Calculated properties

DFT (PBEsol) predicts that an aluminum substitutional in bcc Fe (Im-3m) (remark: the same calculation in RPBE missed its lab check) has a one third of the trace of the isotropic elastic dipole tensor, Tr(P)/3 (positive if the defect expands the lattice) of 2.1 eV.
harmonic transition-state theory on r2SCAN+rVV10//rev-vdW-DF2 predicts that ring-opening reaction of cyclo[C(CH2CH3)(O)CCCCH]* to adsorbed CH3CH2C(C)(O)CHCC over Ru(10-15) (remark: the same calculation in rev-vdW-DF2 missed its lab check on barriers; the barrier may be too low, as DFT didn't follow the whole path) has a log10 of the forward rate constant in s⁻¹ at 200 °C of 10.4, a log10 of the forward rate constant in s⁻¹ at 300 °C of 10.9, a log10 of the forward rate constant in s⁻¹ at 400 °C of 11.3 and a lg(k_rev/s⁻¹) at 300 °C of 1.2.
DD-r2SCAN predicts that nitrogen at an interstitial site in Si (most stable geometry for each charge state) has a (+1/0) donor level above the valence band of 0.40 eV, a d(ET − EV)/dp, +1/0 level of -10 meV/GPa and a pressure coefficient of the depth of the (+1/0) charge transition level below the conduction band edge of -7 meV/GPa. In the lab, Si (Fd-3m) shows a defect level below the conduction band of 0.142 eV (for N, donor, implanted at 625 C, possibly interstitial N).
transition-state theory on RPBE//r2SCAN+rVV10 predicts that the reaction Te (adatom) + Si (top layer) → Te (top layer) + Si (adatom) (an adatom's exchange into the top layer) on biaxially strained (+1.5%) clean Si(001)-(2×1) (surface supercell of 2.44 nm²) (remark: not checked against measurements; a bare dimer is flat rather than buckled in some state; a lower path may exist; a structure isn't fully relaxed; on this stretched face a flat dimer may be lower) has a log10[k(400 °C)/s⁻¹] of -3.7, a log10[k(600 °C)/s⁻¹] of 0.2, a log10[k(800 °C)/s⁻¹] of 2.7 and a log10[k(1000 °C)/s⁻¹] of 4.3.